Calculated properties

amorphous InGaZnO4 (cooled at 3 K/ps), Zn atom (neighbours O at 1.85, 1.91 and 2.00 Å; nearest metal Ga at 2.87 Å; 1.99 Å from the defect) at an O vacancy (charge +1; the missing O was bonded to 2 In, 1 Ga and 1 Zn; nearest metals Ga at 1.6 Å, Zn at 2.0 Å, In at 2.1 Å, In at 2.5 Å and Zn at 3.3 Å)
functional: HSE06 on r2SCAN geometries
remark: not checked against measurements; a learned potential made the glass; the isotropic part lacks core polarization; this form is never the stable one in HSE06
Fermi contact term a_iso for ⁶⁷Zn: 45.8 MHz
smallest-magnitude ⁶⁷Zn A-tensor principal component: 35.7 MHz
intermediate-magnitude ⁶⁷Zn A-tensor principal component: 40.8 MHz
largest-magnitude ⁶⁷Zn A-tensor principal component: 60.9 MHz